First-principles data

[harmonic transition-state theory on r2SCAN+rVV10//rev-vdW-DF2] the reaction TiHCl3* → TiCl3* + H* on Al-terminated γ-TiAl(110) (remark: the same calculation in rev-vdW-DF2 missed its lab check on barriers; the slab's lower magnetic state isn't used): log₁₀ of the forward rate constant k_f (s⁻¹) at 200 °C = 7.9, log₁₀ of the forward rate constant k_f (s⁻¹) at 300 °C = 8.9, log₁₀ of the forward rate constant k_f (s⁻¹) at 400 °C = 9.7
[r2SCAN+rVV10//rev-vdW-DF2] C adatom layer on the (211) face of rhodium, in-plane cell area 1.07 nm² (remark: the surface itself rearranges; lies above a mixture of thinner and denser layers in rev-vdW-DF2; the slab's lower magnetic state isn't used): mean energy of formation per adsorbate from CH₄(g) and H₂(g) at 15.0 per nm² = 2.10 eV
[scalar-relativistic r2SCAN] free pair of neutral tin atoms, lowest-energy state found, separate α and β spatial orbitals: expectation value of the S² operator with the atoms 1.4 Å apart = 0.00, expectation value of the S² operator with the atoms 1.5 Å apart = 0.00, expectation value of the S² operator with the atoms 1.6 Å apart = 0.00, expectation value of the S² operator with the atoms 1.8 Å apart = 0.00, expectation value of the S² operator with the atoms 2 Å apart = 0.00, expectation value of the S² operator with the atoms 2.2 Å apart = 2.01
[ωB97M-V/SMD//B3LYP-D4 with no outer waters] [Au(CH₄N₂S)(H₂O)]+ in aqueous media, linear, singlet, ligand bound by 1 S; ligand, in any protonation state: thiourea: WBI(Au–S_ligand) = 0.60, Wiberg bond order between Au and coordinated water = 0.23
[r2SCAN] an O vacancy near the interface of Al2O3 on Al0.25Ga0.75N(0001), 3.9 Å into the amorphous Al2O3 from interface 2, the N face, (000-1), of Al0.25Ga0.75N against Al2O3, at a site bonded to 4 Al (remark: one site in one model; a metastable level in HSE06; the glass itself may hold the carrier; the same calculation in HSE06 missed its lab check): (+1/0) charge transition level above the VBM of Al₀.₂₅Ga₀.₇₅N = 2.75 eV
[r2SCAN+rVV10//rev-vdW-DF2] the reaction CH2CHCHCHO* + O* → CH2CHCHCO* + OH* on Ir(211) (remark: not checked against measurements): reaction energy with each species adsorbed separately = 0.39 eV
[PBEsol ΔSCF on HSE06 geometries] amorphous HfO2 on amorphous InGaZn4O7, Ga atom (bonded to 3 O at 1.80 to 1.87 Å and 1 F at 1.91 Å; bonded to the added F; 0.4 Å into the amorphous InGaZn4O7 from the interface) at an O vacancy with added F (charge +1; 0.3 Å into the amorphous InGaZn4O7 from the interface) in a stack (remark: atoms' shifts narrowly missed their lab check; one small model of the interface): ΔBE(Ga 2p) vs. the interior mean of defect-free amorphous InGaZn₄O₇ = 0.40 eV, Ga 2p binding energy shift due to initial-state effects, relative to the line averaged over the interior of the amorphous InGaZn₄O₇ before the defect is introduced = 0.35 eV, screening contribution to the Ga 2p binding-energy shift with respect to the average inside the a-InGaZn₄O₇ without the defect = 0.05 eV
[LAK + Landauer transport] Σ = 3 (774)_1/(558)_2 asymmetrical [1-10] tilt boundary in b.c.c. tungsten (remark: the same calculation in r2SCAN missed its lab check): resistance-area product = 1.72 fΩ m², mean electron reflectivity = 55.6 %, ballistic Landauer conductance per unit area = 0.3230 ×10¹⁵ S/m²
[transition-state theory on rev-vdW-DF2//r2SCAN+rVV10 (no better than guessing on published processes)] uncovered Ru(0001) compared with a SiOCH surrogate, methylated amorphous SiO₂ carrying 2.8 Si-bound CH₃ and 1.4 OH per nm², initial uptake of bis(ethylcyclopentadienyl)ruthenium after the inhibitor 1-hexyne (100 Pa; a full layer wherever it stays), precursor gas at 10 Pa (remark: this method missed its lab check on sticking probabilities; first steps on ideal surfaces, not a film's selectivity; one patch of a glass that a learned potential made; the limits are for a further step that takes 1 s or no time; the slab may have a lower form; this approach missed its lab check on selectivity; uptake on Ru(0001) is rough; uptake on SiOCH may be too high): lower estimate of log10 of the relative uptake rate, Ru(0001) vs. SiOCH, at T = 150 °C = -44.8, maximum log10 ratio of uptake rates, Ru(0001) over SiOCH, at 150 °C (upper bound) = -41.9
[HSE06 on r2SCAN geometries] InGaZnO₄ (space group R3m) doped with 1.4×10²¹ cm⁻³ Si on 11.1% of the Zn sites, Ga and Zn ordered into separate layers, periodic impurities in the neutral charge state, lattice vectors from r2SCAN before doping, SOC off (remark: not checked against measurements): E_F − E_C (rigid-band approximation, undoped host at the same electron concentration) = 1.896 eV, DOS at the Fermi level in the rigid-band approximation (undoped host, same electron density) = 3e+21 per eV per cm³
[ωB97M-V//ωB97X-D3(BJ)] gas-phase dissociation RuCpH(CO)2 → RuH(CO)2 + Cp (remark: not checked against measurements): bond dissociation energy D_0 = 4.52 eV
[r2SCAN] amorphous In-Ga-Zn-O (In:Ga:Zn = 5:1:3), Zn atom (bonded to 4 O at 1.89 to 2.00 Å), non-defective cell, melt-quench realization 2 (remark: such values missed their lab check; a learned potential made the glass): ⁶⁷Zn quadrupole coupling C_Q (eQV_zz/h) = 21.0 MHz, quadrupole asymmetry parameter η = 0.26
[PBEsol] HfVP in Pnma, r2SCAN structure, axes b < a < c: Sharvin conductance per unit area through the (111) plane = 0.361 ×10¹⁵ S/m²
[PBEsol] Σ3 (55-7)/(-1-13)[1-10] ATGB in fcc Cu (remark: the same calculation in r2SCAN missed its lab check; may depend on the cell's size): GBE (grain boundary energy) = 0.676 J/m^2
[r2SCAN+rVV10] MFM capacitor at 0 V (ferroelectric: tetragonal P4mm PbTiO₃ (001), both electrodes: Pt (001)), 17 cation planes thick, ending in PbO, at -1% biaxial strain, fcc Pt strained to fit the film, abrupt single-domain model, at the interface that the polarization points away from (remark: not checked against measurements): height of the first electrode layer above the film's outermost cations = 2.62 Å, buckling Δz of the first electrode plane = 0.30 Å, total Bader charge in the interface-side half of the electrode slab = 0.92 e/nm², mean Bader charge q_Bader of the film's outermost O = -1.04 e, max. height of film O above the film's terminating cation layer = 0.50 Å
[rev-vdW-DF2//r2SCAN+rVV10] Ru (0001), bare, reaction Hf(NEtMe)4 → C12H31HfN4* + H* (by C-H scission; Hf(NEtMe)4 = tetrakis(ethylmethylamido)hafnium) at a full inhibitor layer of butanal (bound by butanal → C4H7O* + ½ H2; 3.8 per nm²), A = 1.57 nm² per cell (remark: not checked against measurements; the inhibitors move aside, over an unknown barrier): ΔE_rxn (separated reactants → adsorbed products) = 0.36 eV